{"formula": "hexagonal Rb3GdSc2O6", "sg": "No. 193", "xc": "r2SCAN", "shear modulus G [GPa]": 55, "modulus of elasticity in tension [GPa]": 139}
{"formula": "monoclinic Ba5LaTh25P32", "sg": "No. 10", "xc": "r2SCAN", "shear modulus G [GPa]": 43, "modulus of elasticity in tension [GPa]": 110}
{"formula": "hexagonal TiNi3", "sg": "No. 194", "xc": "r2SCAN", "shear modulus G [GPa]": 94, "modulus of elasticity in tension [GPa]": 246}
{"formula": "CsTi6W6N15", "sg": "P-31m", "xc": "r2SCAN", "shear modulus G [GPa]": 56, "modulus of elasticity in tension [GPa]": 148}
{"formula": "cubic MgSb2Te4", "sg": "No. 227", "xc": "r²SCAN+rVV10", "shear modulus G [GPa]": 11, "modulus of elasticity in tension [GPa]": 31}
{"formula": "orthorhombic WO2 (tungsten(IV) oxide)", "sg": "No. 60", "xc": "r2SCAN", "shear modulus G [GPa]": 132, "modulus of elasticity in tension [GPa]": 343}
{"formula": "orthorhombic RbV4O10", "sg": "No. 63", "xc": "r2SCAN", "shear modulus G [GPa]": 34, "modulus of elasticity in tension [GPa]": 87}
{"formula": "type-II clathrate elemental silicon", "sg": "No. 227", "expt.": "Si (diamond cubic, Fd-3m): shear modulus 63.7 GPa (300 K, square root of c44(c11-c12)/2 from single-crystal constants); Si (phase not stated): Young's modulus 165 GPa (melt-infiltrated phase in SiC/SiC composite matrix, nanoindentation)", "xc": "r2SCAN", "shear modulus G [GPa]": 50, "modulus of elasticity in tension [GPa]": 125}